| Crystal | Space group | System | Method | Result |
|---|---|---|---|---|
| tetragonal CaLiGa₃ | I4̄m2 | -4.5% uniaxial strain along [100] | OFR2 | average DOS within approximately ±0.2 eV of the Fermi level 0.346 states/eV per atom |
| orthorhombic Ca₂PtPdPb₄ | Amm2 | - | MS1 | average DOS within approximately ±0.2 eV of the Fermi level 0.383 states/eV per atom |
| orthorhombic Ta₃Cr₅ | Cmmm | -1.5% uniaxial strain along [010] | DFT-PBEsol | average DOS within approximately ±0.2 eV of the Fermi level 0.681 states/eV per atom; strain energy Es 1.887 meV per atom; axial stress under uniaxial loading (tensile positive) -2.991 GPa |
| monoclinic Pd₃Cu₇ | C2/m | -1.2% uniaxial strain along [001] | DFT-PBEsol | average DOS within approximately ±0.2 eV of the Fermi level 0.332 states/eV per atom; strain energy Es 1.184 meV per atom; axial stress under uniaxial loading (tensile positive) -2.507 GPa |
| SmOCl | R-3m | - | DFT-PBEsol | average DOS within approximately ±0.2 eV of the Fermi level 2.317 states/eV per atom; spin polarization ratio near the Fermi energy 100 %; maximum local spin moment 5.017 μB |
| TaNbPd6 | P-6m2 | - | DFT (r2SCAN) | average DOS within approximately ±0.2 eV of the Fermi level 0.491 states/eV per atom |
| orthorhombic BaRu₂Ge₂ | Fddd | at 1.5 GPa | DFT-PBEsol | average DOS within approximately ±0.2 eV of the Fermi level 0.286 states/eV per atom |
| orthorhombic Sc₃RhCo₂Ge₃ | Amm2 | - | vdW-DF-cx | average DOS within approximately ±0.2 eV of the Fermi level 0.517 states/eV per atom |
| monoclinic MnCrSi₂ | P2₁ | - | DFT-PBEsol | average DOS within approximately ±0.2 eV of the Fermi level 0.917 states/eV per atom; spin polarization ratio near the Fermi energy 4.64 %; maximum local spin moment 0.916 μB |
| tetragonal HfAg₃ | P4/nmm | - | revTPSS | average DOS within approximately ±0.2 eV of the Fermi level 0.431 states/eV per atom |
| tetragonal Hf₄TaC₅ | I4/m | - | DFT (r2SCAN) | average DOS within approximately ±0.2 eV of the Fermi level 0.164 states/eV per atom |
| orthorhombic Sr₂IrRhZn₄ | Amm2 | +1.12% shear strain between [001] and [100] | DFT (r2SCAN) | average DOS within approximately ±0.2 eV of the Fermi level 0.482 states/eV per atom; strain energy Es 0.131 meV per atom; σ_shear 0.177 GPa |